{"formula": "HfSiTe", "sg": "P4/nmm, tetragonal", "case": "scheme: MBD-FI, parts: layers", "xc": "HSE06+MBD-FI (on r2SCAN+D4's structures)", "exfoliation energy E_exf from HSE06 with the MBD-FI dispersion correction [meV/Å²]": 27.2}
{"formula": "Co₄(HPO₂Cl)(H₂PO₂)₃Cl₄·4H₂O", "sg": "P1, triclinic", "case": "scheme: MBD-FI, parts: layers", "xc": "HSE06+MBD-FI (on r2SCAN+U+rVV10's structures)", "exfoliation energy E_exf from HSE06 with the MBD-FI dispersion correction [meV/Å²]": 6.9}